Relaxed structures from a DFT study of an adlayer of AlF on Ir(100)

They can include metastable forms and reference structures, such as a clean host or a free molecule. Learned potentials proposed many of the starting structures, and made any amorphous part.

A slab (Al10F10Ir80), relaxed in rev-vdW-DF2 with the first 48 atoms held:
100
Lattice="10.9144 0 0 0 10.9144 0 0 0 25" pbc="T T F"
Ir 0 0 6
Ir 2.729 0 6
Ir 5.457 0 6
Ir 8.186 0 6
Ir 0 2.729 6
Ir 2.729 2.729 6
Ir 5.457 2.729 6
Ir 8.186 2.729 6
Ir 0 5.457 6
Ir 2.729 5.457 6
Ir 5.457 5.457 6
Ir 8.186 5.457 6
Ir 0 8.186 6
Ir 2.729 8.186 6
Ir 5.457 8.186 6
Ir 8.186 8.186 6
Ir 1.364 1.364 7.929
Ir 4.093 1.364 7.929
Ir 6.822 1.364 7.929
Ir 9.55 1.364 7.929
Ir 1.364 4.093 7.929
Ir 4.093 4.093 7.929
Ir 6.822 4.093 7.929
Ir 9.55 4.093 7.929
Ir 1.364 6.822 7.929
Ir 4.093 6.822 7.929
Ir 6.822 6.822 7.929
Ir 9.55 6.822 7.929
Ir 1.364 9.55 7.929
Ir 4.093 9.55 7.929
Ir 6.822 9.55 7.929
Ir 9.55 9.55 7.929
Ir 0 0 9.859
Ir 2.729 0 9.859
Ir 5.457 0 9.859
Ir 8.186 0 9.859
Ir 0 2.729 9.859
Ir 2.729 2.729 9.859
Ir 5.457 2.729 9.859
Ir 8.186 2.729 9.859
Ir 0 5.457 9.859
Ir 2.729 5.457 9.859
Ir 5.457 5.457 9.859
Ir 8.186 5.457 9.859
Ir 0 8.186 9.859
Ir 2.729 8.186 9.859
Ir 5.457 8.186 9.859
Ir 8.186 8.186 9.859
Ir 1.364 1.364 11.781
Ir 4.102 1.364 11.836
Ir 6.822 1.364 11.818
Ir 9.541 1.364 11.836
Ir 1.364 4.093 11.771
Ir 4.088 4.093 11.809
Ir 6.822 4.093 11.831
Ir 9.555 4.093 11.809
Ir 1.364 6.822 11.781
Ir 4.101 6.822 11.836
Ir 6.822 6.822 11.818
Ir 9.541 6.821 11.836
Ir 1.364 9.55 11.771
Ir 4.088 9.55 11.809
Ir 6.822 9.55 11.831
Ir 9.555 9.55 11.809
Ir 0.027 2.734 13.657
Ir 2.702 2.734 13.657
Ir 5.443 2.739 13.75
Ir 5.443 5.448 13.749
Ir 8.201 5.447 13.75
Ir 0.027 5.452 13.657
Ir 2.701 5.452 13.656
Ir 0.027 8.191 13.657
Ir 2.701 8.191 13.657
Ir 5.443 8.196 13.749
Ir 8.2 8.196 13.75
Ir 0.027 10.909 13.656
Ir 2.701 10.909 13.657
Ir 8.2 10.905 13.749
Ir 8.2 2.738 13.75
Ir 5.442 10.905 13.75
Al 6.822 1.364 15.374
Al 9.777 1.364 15.45
Al 4.009 4.092 15.447
Al 9.634 4.093 15.447
Al 3.867 6.821 15.449
Al 6.822 6.821 15.374
Al 9.634 9.55 15.447
Al 4.009 9.55 15.447
Al 3.867 1.363 15.451
Al 9.777 6.821 15.45
F 3.88 2.731 16.7
F 9.765 2.731 16.7
F 3.878 5.453 16.699
F 9.764 5.454 16.7
F 3.88 8.188 16.7
F 9.764 8.189 16.7
F 3.877 10.911 16.701
F 9.764 10.911 16.7
F 6.818 1.365 17.047
F 6.82 6.823 17.047

A slab (Al10F10Ir80), relaxed in rev-vdW-DF2 with the first 48 atoms held:
100
Lattice="10.9144 0 0 0 10.9144 0 0 0 25" pbc="T T F"
Ir 0 0 6
Ir 2.729 0 6
Ir 5.457 0 6
Ir 8.186 0 6
Ir 0 2.729 6
Ir 2.729 2.729 6
Ir 5.457 2.729 6
Ir 8.186 2.729 6
Ir 0 5.457 6
Ir 2.729 5.457 6
Ir 5.457 5.457 6
Ir 8.186 5.457 6
Ir 0 8.186 6
Ir 2.729 8.186 6
Ir 5.457 8.186 6
Ir 8.186 8.186 6
Ir 1.364 1.364 7.929
Ir 4.093 1.364 7.929
Ir 6.822 1.364 7.929
Ir 9.55 1.364 7.929
Ir 1.364 4.093 7.929
Ir 4.093 4.093 7.929
Ir 6.822 4.093 7.929
Ir 9.55 4.093 7.929
Ir 1.364 6.822 7.929
Ir 4.093 6.822 7.929
Ir 6.822 6.822 7.929
Ir 9.55 6.822 7.929
Ir 1.364 9.55 7.929
Ir 4.093 9.55 7.929
Ir 6.822 9.55 7.929
Ir 9.55 9.55 7.929
Ir 0 0 9.859
Ir 2.729 0 9.859
Ir 5.457 0 9.859
Ir 8.186 0 9.859
Ir 0 2.729 9.859
Ir 2.729 2.729 9.859
Ir 5.457 2.729 9.859
Ir 8.186 2.729 9.859
Ir 0 5.457 9.859
Ir 2.729 5.457 9.859
Ir 5.457 5.457 9.859
Ir 8.186 5.457 9.859
Ir 0 8.186 9.859
Ir 2.729 8.186 9.859
Ir 5.457 8.186 9.859
Ir 8.186 8.186 9.859
Ir 1.364 1.364 11.791
Ir 4.101 1.364 11.835
Ir 6.822 1.364 11.807
Ir 9.542 1.364 11.835
Ir 1.364 4.116 11.802
Ir 4.093 4.093 11.808
Ir 6.822 4.069 11.802
Ir 9.55 4.093 11.808
Ir 1.364 6.822 11.807
Ir 4.085 6.822 11.835
Ir 6.822 6.821 11.791
Ir 9.558 6.822 11.835
Ir 1.364 9.527 11.802
Ir 4.093 9.55 11.808
Ir 6.822 9.573 11.802
Ir 9.55 9.55 11.808
Ir 0.022 2.731 13.656
Ir 2.707 2.731 13.656
Ir 5.479 5.455 13.656
Ir 8.164 5.455 13.656
Ir 5.479 8.188 13.656
Ir 8.164 8.188 13.656
Ir 0.022 10.913 13.656
Ir 2.707 10.912 13.656
Ir 5.447 2.743 13.751
Ir 8.196 2.743 13.751
Ir 2.739 5.442 13.751
Ir 10.905 5.443 13.751
Ir 2.739 8.2 13.751
Ir 10.905 8.2 13.752
Ir 5.447 10.9 13.751
Ir 8.196 10.9 13.751
Al 6.822 1.364 15.374
Al 1.365 6.821 15.374
Al 3.864 1.364 15.453
Al 9.779 1.364 15.453
Al 4.093 4.093 15.453
Al 9.55 4.093 15.453
Al 4.322 6.821 15.453
Al 9.321 6.822 15.453
Al 4.093 9.55 15.453
Al 9.55 9.55 15.453
F 3.876 2.737 16.7
F 9.767 2.737 16.7
F 4.31 5.449 16.7
F 9.333 5.449 16.7
F 4.31 8.194 16.7
F 9.334 8.194 16.7
F 3.875 10.906 16.7
F 9.767 10.906 16.7
F 6.823 1.365 17.048
F 1.366 6.822 17.048

A slab (Al10F10Ir80), relaxed in rev-vdW-DF2 with the first 48 atoms held:
100
Lattice="10.9144 0 0 0 10.9144 0 0 0 25" pbc="T T F"
Ir 0 0 6
Ir 2.729 0 6
Ir 5.457 0 6
Ir 8.186 0 6
Ir 0 2.729 6
Ir 2.729 2.729 6
Ir 5.457 2.729 6
Ir 8.186 2.729 6
Ir 0 5.457 6
Ir 2.729 5.457 6
Ir 5.457 5.457 6
Ir 8.186 5.457 6
Ir 0 8.186 6
Ir 2.729 8.186 6
Ir 5.457 8.186 6
Ir 8.186 8.186 6
Ir 1.364 1.364 7.929
Ir 4.093 1.364 7.929
Ir 6.822 1.364 7.929
Ir 9.55 1.364 7.929
Ir 1.364 4.093 7.929
Ir 4.093 4.093 7.929
Ir 6.822 4.093 7.929
Ir 9.55 4.093 7.929
Ir 1.364 6.822 7.929
Ir 4.093 6.822 7.929
Ir 6.822 6.822 7.929
Ir 9.55 6.822 7.929
Ir 1.364 9.55 7.929
Ir 4.093 9.55 7.929
Ir 6.822 9.55 7.929
Ir 9.55 9.55 7.929
Ir 0 0 9.859
Ir 2.729 0 9.859
Ir 5.457 0 9.859
Ir 8.186 0 9.859
Ir 0 2.729 9.859
Ir 2.729 2.729 9.859
Ir 5.457 2.729 9.859
Ir 8.186 2.729 9.859
Ir 0 5.457 9.859
Ir 2.729 5.457 9.859
Ir 5.457 5.457 9.859
Ir 8.186 5.457 9.859
Ir 0 8.186 9.859
Ir 2.729 8.186 9.859
Ir 5.457 8.186 9.859
Ir 8.186 8.186 9.859
Ir 1.364 1.349 11.811
Ir 4.097 1.373 11.817
Ir 6.822 1.375 11.79
Ir 9.546 1.373 11.817
Ir 1.364 4.082 11.79
Ir 4.089 4.085 11.817
Ir 6.822 4.108 11.811
Ir 9.554 4.085 11.817
Ir 1.364 6.835 11.8
Ir 4.104 6.813 11.825
Ir 6.822 6.812 11.796
Ir 9.54 6.813 11.825
Ir 6.822 9.537 11.8
Ir 1.364 9.559 11.797
Ir 4.082 9.559 11.825
Ir 9.561 9.559 11.825
Ir 5.481 0.009 13.656
Ir 8.162 0.009 13.656
Ir 0.011 2.732 13.681
Ir 2.717 2.732 13.681
Ir 5.469 2.725 13.681
Ir 8.174 2.725 13.681
Ir 0.023 5.448 13.656
Ir 2.705 5.448 13.656
Ir 0.006 8.18 13.718
Ir 2.723 8.18 13.718
Ir 5.463 8.192 13.717
Ir 8.18 8.192 13.717
Ir 2.743 0.017 13.753
Ir 10.901 0.017 13.754
Ir 5.443 5.44 13.754
Ir 8.2 5.44 13.753
Al 4.143 1.367 15.435
Al 9.5 1.367 15.435
Al 4.043 4.09 15.435
Al 9.6 4.09 15.435
Al 6.822 6.802 15.36
Al 1.364 9.569 15.36
Al 3.897 6.818 15.467
Al 9.746 6.818 15.467
Al 4.289 9.553 15.467
Al 9.354 9.553 15.467
F 4.321 0.012 16.7
F 9.322 0.012 16.701
F 4.092 2.728 16.692
F 9.55 2.728 16.692
F 3.864 5.445 16.701
F 9.778 5.445 16.701
F 4.093 8.185 16.706
F 9.55 8.186 16.706
F 6.824 6.824 17.033
F 1.365 9.549 17.033

A slab (Al10F10Ir80), relaxed in rev-vdW-DF2 with the first 48 atoms held:
100
Lattice="10.9144 0 0 0 10.9144 0 0 0 25" pbc="T T F"
Ir 0 0 6
Ir 2.729 0 6
Ir 5.457 0 6
Ir 8.186 0 6
Ir 0 2.729 6
Ir 2.729 2.729 6
Ir 5.457 2.729 6
Ir 8.186 2.729 6
Ir 0 5.457 6
Ir 2.729 5.457 6
Ir 5.457 5.457 6
Ir 8.186 5.457 6
Ir 0 8.186 6
Ir 2.729 8.186 6
Ir 5.457 8.186 6
Ir 8.186 8.186 6
Ir 1.364 1.364 7.929
Ir 4.093 1.364 7.929
Ir 6.822 1.364 7.929
Ir 9.55 1.364 7.929
Ir 1.364 4.093 7.929
Ir 4.093 4.093 7.929
Ir 6.822 4.093 7.929
Ir 9.55 4.093 7.929
Ir 1.364 6.822 7.929
Ir 4.093 6.822 7.929
Ir 6.822 6.822 7.929
Ir 9.55 6.822 7.929
Ir 1.364 9.55 7.929
Ir 4.093 9.55 7.929
Ir 6.822 9.55 7.929
Ir 9.55 9.55 7.929
Ir 0 0 9.859
Ir 2.729 0 9.859
Ir 5.457 0 9.859
Ir 8.186 0 9.859
Ir 0 2.729 9.859
Ir 2.729 2.729 9.859
Ir 5.457 2.729 9.859
Ir 8.186 2.729 9.859
Ir 0 5.457 9.859
Ir 2.729 5.457 9.859
Ir 5.457 5.457 9.859
Ir 8.186 5.457 9.859
Ir 0 8.186 9.859
Ir 2.729 8.186 9.859
Ir 5.457 8.186 9.859
Ir 8.186 8.186 9.859
Ir 1.364 1.351 11.816
Ir 4.098 1.373 11.813
Ir 6.822 1.371 11.78
Ir 9.545 1.373 11.813
Ir 1.364 4.106 11.816
Ir 4.098 4.084 11.813
Ir 6.822 4.086 11.78
Ir 9.545 4.084 11.813
Ir 1.364 6.837 11.829
Ir 4.084 6.822 11.829
Ir 6.822 6.817 11.774
Ir 9.559 6.822 11.829
Ir 1.364 9.535 11.829
Ir 4.084 9.55 11.829
Ir 6.822 9.555 11.774
Ir 9.559 9.55 11.829
Ir 5.491 8.186 13.638
Ir 8.152 8.186 13.638
Ir 2.746 0.024 13.73
Ir 5.482 0.005 13.655
Ir 8.161 0.005 13.655
Ir 10.897 0.024 13.729
Ir 0.005 2.729 13.674
Ir 2.724 2.729 13.674
Ir 5.475 2.729 13.68
Ir 8.168 2.729 13.68
Ir 2.746 5.433 13.73
Ir 10.897 5.433 13.73
Ir 5.482 5.452 13.655
Ir 8.161 5.452 13.655
Ir 2.762 8.186 13.896
Ir 10.881 8.186 13.896
Al 4.138 1.366 15.43
Al 9.505 1.366 15.429
Al 4.138 4.092 15.43
Al 9.505 4.092 15.43
Al 1.364 6.664 15.411
Al 1.364 9.707 15.411
Al 4.356 6.824 15.471
Al 9.287 6.824 15.471
Al 4.356 9.548 15.471
Al 9.287 9.548 15.471
F 4.306 0.013 16.697
F 9.337 0.013 16.697
F 4.086 2.729 16.685
F 9.557 2.729 16.685
F 4.306 5.445 16.697
F 9.337 5.445 16.697
F 4.514 8.186 16.723
F 9.129 8.186 16.724
F 1.365 6.552 17.078
F 1.365 9.82 17.078

A slab (Al12F12Ir80), relaxed in rev-vdW-DF2 with the first 48 atoms held:
104
Lattice="10.9144 0 0 0 10.9144 0 0 0 25" pbc="T T F"
Ir 0 0 6
Ir 2.729 0 6
Ir 5.457 0 6
Ir 8.186 0 6
Ir 0 2.729 6
Ir 2.729 2.729 6
Ir 5.457 2.729 6
Ir 8.186 2.729 6
Ir 0 5.457 6
Ir 2.729 5.457 6
Ir 5.457 5.457 6
Ir 8.186 5.457 6
Ir 0 8.186 6
Ir 2.729 8.186 6
Ir 5.457 8.186 6
Ir 8.186 8.186 6
Ir 1.364 1.364 7.929
Ir 4.093 1.364 7.929
Ir 6.822 1.364 7.929
Ir 9.55 1.364 7.929
Ir 1.364 4.093 7.929
Ir 4.093 4.093 7.929
Ir 6.822 4.093 7.929
Ir 9.55 4.093 7.929
Ir 1.364 6.822 7.929
Ir 4.093 6.822 7.929
Ir 6.822 6.822 7.929
Ir 9.55 6.822 7.929
Ir 1.364 9.55 7.929
Ir 4.093 9.55 7.929
Ir 6.822 9.55 7.929
Ir 9.55 9.55 7.929
Ir 0 0 9.859
Ir 2.729 0 9.859
Ir 5.457 0 9.859
Ir 8.186 0 9.859
Ir 0 2.729 9.859
Ir 2.729 2.729 9.859
Ir 5.457 2.729 9.859
Ir 8.186 2.729 9.859
Ir 0 5.457 9.859
Ir 2.729 5.457 9.859
Ir 5.457 5.457 9.859
Ir 8.186 5.457 9.859
Ir 0 8.186 9.859
Ir 2.729 8.186 9.859
Ir 5.457 8.186 9.859
Ir 8.186 8.186 9.859
Ir 1.364 1.364 11.789
Ir 4.093 1.364 11.813
Ir 6.822 1.364 11.788
Ir 9.55 1.364 11.813
Ir 1.364 4.08 11.808
Ir 4.093 4.105 11.808
Ir 6.822 4.08 11.808
Ir 9.55 4.105 11.808
Ir 1.364 6.822 11.813
Ir 4.093 6.822 11.789
Ir 6.822 6.821 11.813
Ir 9.55 6.821 11.789
Ir 4.093 9.537 11.808
Ir 9.55 9.537 11.808
Ir 1.364 9.563 11.808
Ir 6.822 9.563 11.808
Ir 2.732 -0.001 13.715
Ir 5.454 -0.001 13.715
Ir 8.189 -0.001 13.715
Ir 10.911 -0.001 13.715
Ir 2.732 2.729 13.715
Ir 5.454 2.729 13.715
Ir 8.189 2.729 13.715
Ir 10.911 2.729 13.715
Ir 0.003 5.457 13.715
Ir 2.726 5.457 13.715
Ir 5.461 5.457 13.715
Ir 8.183 5.457 13.715
Ir 0.003 8.186 13.715
Ir 2.725 8.186 13.715
Ir 5.46 8.186 13.715
Ir 8.183 8.186 13.715
Al 1.364 1.364 15.341
Al 6.822 1.364 15.341
Al 4.093 6.822 15.341
Al 9.55 6.821 15.341
Al 4.093 3.925 15.481
Al 9.55 3.925 15.482
Al 1.365 4.261 15.482
Al 6.822 4.261 15.481
Al 1.364 9.382 15.482
Al 6.821 9.382 15.481
Al 4.093 9.719 15.482
Al 9.55 9.718 15.482
F 0 4.094 16.719
F 2.728 4.094 16.719
F 5.457 4.094 16.718
F 8.187 4.093 16.719
F 2.728 9.55 16.719
F 5.457 9.549 16.718
F 0 9.551 16.719
F 8.185 9.551 16.718
F 1.364 1.365 17.012
F 6.822 1.365 17.011
F 4.094 6.823 17.012
F 9.55 6.822 17.012

A slab (Al12F12Ir80), relaxed in rev-vdW-DF2 with the first 48 atoms held:
104
Lattice="10.9144 0 0 0 10.9144 0 0 0 25" pbc="T T F"
Ir 0 0 6
Ir 2.729 0 6
Ir 5.457 0 6
Ir 8.186 0 6
Ir 0 2.729 6
Ir 2.729 2.729 6
Ir 5.457 2.729 6
Ir 8.186 2.729 6
Ir 0 5.457 6
Ir 2.729 5.457 6
Ir 5.457 5.457 6
Ir 8.186 5.457 6
Ir 0 8.186 6
Ir 2.729 8.186 6
Ir 5.457 8.186 6
Ir 8.186 8.186 6
Ir 1.364 1.364 7.929
Ir 4.093 1.364 7.929
Ir 6.822 1.364 7.929
Ir 9.55 1.364 7.929
Ir 1.364 4.093 7.929
Ir 4.093 4.093 7.929
Ir 6.822 4.093 7.929
Ir 9.55 4.093 7.929
Ir 1.364 6.822 7.929
Ir 4.093 6.822 7.929
Ir 6.822 6.822 7.929
Ir 9.55 6.822 7.929
Ir 1.364 9.55 7.929
Ir 4.093 9.55 7.929
Ir 6.822 9.55 7.929
Ir 9.55 9.55 7.929
Ir 0 0 9.859
Ir 2.729 0 9.859
Ir 5.457 0 9.859
Ir 8.186 0 9.859
Ir 0 2.729 9.859
Ir 2.729 2.729 9.859
Ir 5.457 2.729 9.859
Ir 8.186 2.729 9.859
Ir 0 5.457 9.859
Ir 2.729 5.457 9.859
Ir 5.457 5.457 9.859
Ir 8.186 5.457 9.859
Ir 0 8.186 9.859
Ir 2.729 8.186 9.859
Ir 5.457 8.186 9.859
Ir 8.186 8.186 9.859
Ir 1.364 1.364 11.84
Ir 4.083 1.364 11.811
Ir 6.822 1.364 11.751
Ir 9.56 1.364 11.812
Ir 1.364 4.093 11.84
Ir 4.083 4.093 11.811
Ir 6.822 4.093 11.751
Ir 9.56 4.093 11.812
Ir 1.364 6.822 11.84
Ir 4.083 6.822 11.811
Ir 6.822 6.822 11.751
Ir 9.56 6.822 11.812
Ir 1.364 9.55 11.84
Ir 4.083 9.55 11.811
Ir 6.822 9.55 11.751
Ir 9.56 9.55 11.812
Ir 5.494 0 13.622
Ir 8.149 0 13.622
Ir 5.495 2.729 13.622
Ir 8.149 2.729 13.622
Ir 5.494 5.457 13.622
Ir 8.149 5.457 13.622
Ir 5.495 8.186 13.622
Ir 8.149 8.186 13.622
Ir 2.766 0 13.826
Ir 10.877 0 13.828
Ir 2.767 2.729 13.83
Ir 10.877 2.729 13.827
Ir 2.766 5.457 13.826
Ir 10.877 5.457 13.828
Ir 2.767 8.186 13.829
Ir 10.876 8.186 13.828
Al 4.404 1.365 15.439
Al 9.239 1.364 15.439
Al 4.403 4.093 15.439
Al 9.239 4.093 15.439
Al 4.403 6.822 15.439
Al 9.239 6.821 15.439
Al 9.239 9.55 15.439
Al 4.403 9.55 15.439
Al 1.365 1.364 15.495
Al 1.365 4.093 15.495
Al 1.365 6.822 15.495
Al 1.365 9.55 15.495
F 4.457 0 16.713
F 9.184 0 16.713
F 4.462 2.729 16.713
F 9.184 2.728 16.713
F 4.457 5.457 16.713
F 9.184 5.457 16.713
F 4.461 8.186 16.713
F 9.183 8.185 16.713
F 1.367 0 16.783
F 1.362 2.729 16.784
F 1.366 5.457 16.783
F 1.363 8.186 16.784

A slab (Al12F12Ir80), relaxed in rev-vdW-DF2 with the first 48 atoms held:
104
Lattice="10.9144 0 0 0 10.9144 0 0 0 25" pbc="T T F"
Ir 0 0 6
Ir 2.729 0 6
Ir 5.457 0 6
Ir 8.186 0 6
Ir 0 2.729 6
Ir 2.729 2.729 6
Ir 5.457 2.729 6
Ir 8.186 2.729 6
Ir 0 5.457 6
Ir 2.729 5.457 6
Ir 5.457 5.457 6
Ir 8.186 5.457 6
Ir 0 8.186 6
Ir 2.729 8.186 6
Ir 5.457 8.186 6
Ir 8.186 8.186 6
Ir 1.364 1.364 7.929
Ir 4.093 1.364 7.929
Ir 6.822 1.364 7.929
Ir 9.55 1.364 7.929
Ir 1.364 4.093 7.929
Ir 4.093 4.093 7.929
Ir 6.822 4.093 7.929
Ir 9.55 4.093 7.929
Ir 1.364 6.822 7.929
Ir 4.093 6.822 7.929
Ir 6.822 6.822 7.929
Ir 9.55 6.822 7.929
Ir 1.364 9.55 7.929
Ir 4.093 9.55 7.929
Ir 6.822 9.55 7.929
Ir 9.55 9.55 7.929
Ir 0 0 9.859
Ir 2.729 0 9.859
Ir 5.457 0 9.859
Ir 8.186 0 9.859
Ir 0 2.729 9.859
Ir 2.729 2.729 9.859
Ir 5.457 2.729 9.859
Ir 8.186 2.729 9.859
Ir 0 5.457 9.859
Ir 2.729 5.457 9.859
Ir 5.457 5.457 9.859
Ir 8.186 5.457 9.859
Ir 0 8.186 9.859
Ir 2.729 8.186 9.859
Ir 5.457 8.186 9.859
Ir 8.186 8.186 9.859
Ir 1.364 1.34 11.815
Ir 4.083 1.354 11.808
Ir 6.822 1.379 11.786
Ir 9.56 1.354 11.808
Ir 1.364 4.093 11.805
Ir 4.111 4.093 11.794
Ir 6.822 4.093 11.777
Ir 9.532 4.093 11.794
Ir 1.364 6.846 11.815
Ir 4.083 6.832 11.808
Ir 6.822 6.807 11.786
Ir 9.56 6.832 11.808
Ir 1.364 9.55 11.839
Ir 4.08 9.55 11.822
Ir 6.822 9.55 11.771
Ir 9.563 9.55 11.821
Ir 5.488 8.189 13.634
Ir 8.155 8.189 13.634
Ir 5.488 10.911 13.634
Ir 8.155 10.911 13.634
Ir 2.738 2.744 13.681
Ir 5.46 2.721 13.706
Ir 8.183 2.721 13.706
Ir 10.905 2.744 13.681
Ir 2.738 5.442 13.681
Ir 10.905 5.442 13.681
Ir 5.46 5.465 13.706
Ir 8.183 5.465 13.706
Ir 2.772 0.018 13.868
Ir 10.871 0.018 13.868
Ir 2.772 8.168 13.869
Ir 10.871 8.168 13.868
Al 6.822 4.094 15.33
Al 1.364 1.55 15.375
Al 1.364 6.636 15.375
Al 1.364 9.55 15.434
Al 4.328 1.358 15.484
Al 9.315 1.358 15.484
Al 3.929 4.092 15.466
Al 9.714 4.092 15.466
Al 4.328 6.827 15.484
Al 9.316 6.827 15.483
Al 4.382 9.55 15.483
Al 9.261 9.55 15.483
F 4.501 0.004 16.727
F 9.142 0.003 16.727
F 4.101 2.726 16.703
F 9.543 2.726 16.703
F 4.102 5.458 16.703
F 9.542 5.458 16.703
F 4.501 8.182 16.727
F 9.143 8.182 16.727
F 1.364 1.716 17.035
F 6.822 4.094 17.001
F 1.364 6.465 17.034
F 1.363 9.547 17.102

A slab (Al12F12Ir80), relaxed in rev-vdW-DF2 with the first 48 atoms held:
104
Lattice="10.9144 0 0 0 10.9144 0 0 0 25" pbc="T T F"
Ir 0 0 6
Ir 2.729 0 6
Ir 5.457 0 6
Ir 8.186 0 6
Ir 0 2.729 6
Ir 2.729 2.729 6
Ir 5.457 2.729 6
Ir 8.186 2.729 6
Ir 0 5.457 6
Ir 2.729 5.457 6
Ir 5.457 5.457 6
Ir 8.186 5.457 6
Ir 0 8.186 6
Ir 2.729 8.186 6
Ir 5.457 8.186 6
Ir 8.186 8.186 6
Ir 1.364 1.364 7.929
Ir 4.093 1.364 7.929
Ir 6.822 1.364 7.929
Ir 9.55 1.364 7.929
Ir 1.364 4.093 7.929
Ir 4.093 4.093 7.929
Ir 6.822 4.093 7.929
Ir 9.55 4.093 7.929
Ir 1.364 6.822 7.929
Ir 4.093 6.822 7.929
Ir 6.822 6.822 7.929
Ir 9.55 6.822 7.929
Ir 1.364 9.55 7.929
Ir 4.093 9.55 7.929
Ir 6.822 9.55 7.929
Ir 9.55 9.55 7.929
Ir 0 0 9.859
Ir 2.729 0 9.859
Ir 5.457 0 9.859
Ir 8.186 0 9.859
Ir 0 2.729 9.859
Ir 2.729 2.729 9.859
Ir 5.457 2.729 9.859
Ir 8.186 2.729 9.859
Ir 0 5.457 9.859
Ir 2.729 5.457 9.859
Ir 5.457 5.457 9.859
Ir 8.186 5.457 9.859
Ir 0 8.186 9.859
Ir 2.729 8.186 9.859
Ir 5.457 8.186 9.859
Ir 8.186 8.186 9.859
Ir 1.364 1.351 11.786
Ir 4.092 1.373 11.785
Ir 6.822 1.373 11.813
Ir 9.551 1.373 11.785
Ir 1.364 4.104 11.796
Ir 4.106 4.084 11.813
Ir 6.822 4.085 11.798
Ir 9.537 4.084 11.812
Ir 1.364 6.835 11.798
Ir 4.081 6.822 11.802
Ir 6.822 6.818 11.804
Ir 9.562 6.822 11.802
Ir 1.364 9.537 11.809
Ir 4.093 9.551 11.824
Ir 6.822 9.555 11.794
Ir 9.55 9.551 11.824
Ir 0.019 2.723 13.643
Ir 2.709 2.723 13.644
Ir 2.736 0.029 13.701
Ir 5.45 0.018 13.713
Ir 8.193 0.017 13.713
Ir 10.907 0.029 13.701
Ir 5.441 2.719 13.744
Ir 8.202 2.719 13.744
Ir 2.734 5.439 13.694
Ir 10.91 5.439 13.694
Ir 5.459 5.461 13.71
Ir 8.184 5.46 13.71
Ir 5.465 8.177 13.7
Ir 8.178 8.177 13.7
Ir 2.744 8.173 13.842
Ir 10.899 8.173 13.842
Al 6.821 9.579 15.307
Al 1.364 9.703 15.347
Al 6.822 4.075 15.351
Al 1.364 6.667 15.375
Al 4.052 1.373 15.456
Al 9.59 1.373 15.456
Al 3.898 4.087 15.46
Al 9.746 4.087 15.46
Al 4.292 6.814 15.499
Al 9.351 6.813 15.499
Al 4.109 9.548 15.501
Al 9.533 9.548 15.502
F 4.097 0.025 16.716
F 9.546 0.025 16.716
F 3.858 2.726 16.702
F 9.784 2.725 16.702
F 4.104 5.438 16.71
F 9.539 5.437 16.71
F 4.254 8.172 16.744
F 9.389 8.172 16.744
F 6.821 4.096 17.022
F 1.364 6.561 17.04
F 6.826 9.582 16.98
F 1.366 9.752 17.019

A slab (Al14F14Ir80), relaxed in rev-vdW-DF2 with the first 48 atoms held:
108
Lattice="10.9144 0 0 0 10.9144 0 0 0 25" pbc="T T F"
Ir 0 0 6
Ir 2.729 0 6
Ir 5.457 0 6
Ir 8.186 0 6
Ir 0 2.729 6
Ir 2.729 2.729 6
Ir 5.457 2.729 6
Ir 8.186 2.729 6
Ir 0 5.457 6
Ir 2.729 5.457 6
Ir 5.457 5.457 6
Ir 8.186 5.457 6
Ir 0 8.186 6
Ir 2.729 8.186 6
Ir 5.457 8.186 6
Ir 8.186 8.186 6
Ir 1.364 1.364 7.929
Ir 4.093 1.364 7.929
Ir 6.822 1.364 7.929
Ir 9.55 1.364 7.929
Ir 1.364 4.093 7.929
Ir 4.093 4.093 7.929
Ir 6.822 4.093 7.929
Ir 9.55 4.093 7.929
Ir 1.364 6.822 7.929
Ir 4.093 6.822 7.929
Ir 6.822 6.822 7.929
Ir 9.55 6.822 7.929
Ir 1.364 9.55 7.929
Ir 4.093 9.55 7.929
Ir 6.822 9.55 7.929
Ir 9.55 9.55 7.929
Ir 0 0 9.859
Ir 2.729 0 9.859
Ir 5.457 0 9.859
Ir 8.186 0 9.859
Ir 0 2.729 9.859
Ir 2.729 2.729 9.859
Ir 5.457 2.729 9.859
Ir 8.186 2.729 9.859
Ir 0 5.457 9.859
Ir 2.729 5.457 9.859
Ir 5.457 5.457 9.859
Ir 8.186 5.457 9.859
Ir 0 8.186 9.859
Ir 2.729 8.186 9.859
Ir 5.457 8.186 9.859
Ir 8.186 8.186 9.859
Ir 1.35 1.364 11.784
Ir 4.093 1.364 11.779
Ir 6.836 1.364 11.784
Ir 9.55 1.364 11.806
Ir 1.362 4.093 11.807
Ir 4.093 4.093 11.768
Ir 6.824 4.093 11.807
Ir 9.55 4.093 11.819
Ir 1.35 6.822 11.784
Ir 4.093 6.822 11.779
Ir 6.835 6.822 11.784
Ir 9.55 6.822 11.806
Ir 1.362 9.55 11.807
Ir 4.093 9.55 11.768
Ir 6.824 9.55 11.807
Ir 9.55 9.55 11.819
Ir 2.737 0.01 13.681
Ir 5.449 0.01 13.681
Ir 2.737 2.719 13.682
Ir 5.449 2.718 13.681
Ir 2.737 5.468 13.681
Ir 5.449 5.467 13.681
Ir 2.737 8.176 13.682
Ir 5.449 8.176 13.682
Ir 0.016 0.009 13.79
Ir 8.17 0.009 13.79
Ir 0.015 2.72 13.788
Ir 8.171 2.72 13.789
Ir 0.016 5.466 13.79
Ir 8.17 5.466 13.79
Ir 0.015 8.177 13.788
Ir 8.171 8.177 13.789
Al 4.093 4.093 15.276
Al 4.093 9.55 15.276
Al 1.607 1.364 15.469
Al 6.579 1.364 15.469
Al 9.55 1.364 15.479
Al 1.423 4.092 15.453
Al 6.762 4.092 15.453
Al 9.55 4.093 15.458
Al 1.607 6.821 15.47
Al 6.579 6.821 15.47
Al 9.55 6.821 15.479
Al 1.423 9.549 15.452
Al 6.762 9.549 15.453
Al 9.55 9.55 15.458
F 1.5 0.007 16.725
F 6.687 0.007 16.725
F 1.497 2.721 16.725
F 6.688 2.721 16.725
F 1.499 5.464 16.725
F 6.687 5.464 16.725
F 1.498 8.179 16.725
F 6.688 8.179 16.725
F 9.55 2.733 16.753
F 9.55 5.454 16.754
F 9.55 8.19 16.753
F 9.55 10.912 16.754
F 4.094 4.093 16.953
F 4.095 9.55 16.953
